Calculated properties

Compound	Space group	System	Theory	Remark	Result
quartz (SiO2)	P3_221	nearest-neighbor H(i)–Mg(Si) pair, spin state with total moment 0 μB for defect charge +1 and 1 μB for defect charge 0, metastable form of the defect at charge +1	HISS	it has rearranged away from the named sites; this method missed its lab check	(1+/0) thermodynamic transition level above the valence band edge 2.12 eV; (1+/0) thermodynamic transition level below the conduction band edge 6.85 eV
O_i in low-density a-InGaZnO4 (ρ = 5.53 g/cm³)	-	local structure when q = 0: peroxide unit, one O bound to Ga/Zn at 1.87/1.95 Å, the other to Zn/Zn at 1.96/2.19 Å	DFT-r2SCAN	a learned potential made the glass; not checked against measurements, and a related check on crystals missed; one site in one model; includes a lasting rearrangement of the glass	(0/2-) thermodynamic transition level above the valence band edge 0.60 eV
Cu2O	Pn-3m	interstitial Cr	DFT-HSE06	a lower state may be missing; the guest may have taken a host atom's site; spin-orbit coupling matters here, and is left out; less sure for a partly filled d or f shell; this method missed its lab check	(2+/1+) thermodynamic transition level above the valence band edge 0.35 eV; (2+/1+) thermodynamic transition level below the conduction band edge 1.68 eV; (1+/0) thermodynamic transition level above the valence band edge 1.32 eV; (1+/0) thermodynamic transition level below the conduction band edge 0.71 eV
rhombohedral AlF3	-	H(F)	r²SCAN with HSE06 band edges	the host's gap may be too narrow	(2+/0) thermodynamic transition level above the valence band edge 4.32 eV; (2+/0) thermodynamic transition level below the conduction band edge 6.19 eV
ScAl7N8	Cm	C(Al), ordered alloy, Wyckoff position 2a, coordinated by 4 N at an average distance of 1.91 Å	r²SCAN with HSE06 band edges	the host's gap may be too narrow; this method missed its lab check	(1+/1-) thermodynamic transition level above the valence band edge 3.36 eV; (1+/1-) thermodynamic transition level below the conduction band edge 1.99 eV; (1-/2-) thermodynamic transition level above the valence band edge 4.92 eV; (1-/2-) thermodynamic transition level below the conduction band edge 0.43 eV
Cr on Mo's site in free-standing monolayer 2H-MoSe2	-	-	DFT-HSE06	the defect holds the carrier little better than the perfect sheet does; such values missed their lab check	(1-/2-) thermodynamic transition level above the valence band edge 2.33 eV; (1-/2-) thermodynamic transition level below the conduction band edge -0.35 eV; defect level ε(-1/-2) with respect to the vacuum level -3.39 eV
rhombohedral LaAlO3	-	nearest-neighbor v(O)–v(La) pair, lowest-energy configuration for each charge state	DFT-HSE06	one charge is only metastable; not checked against measurements	(1+/0) thermodynamic transition level above the valence band edge 0.55 eV
beta-Si3N4	-	C(N), N site surrounded by 3 Si atoms averaging 1.74 Å away, m_tot(q = 0) = 1 μB, m_tot(q = -1) = 0 μB, q = 0 not in its ground-state configuration	DD-r²SCAN	-	(0/1-) thermodynamic transition level above the valence band edge 2.62 eV; (0/1-) thermodynamic transition level below the conduction band edge 4.33 eV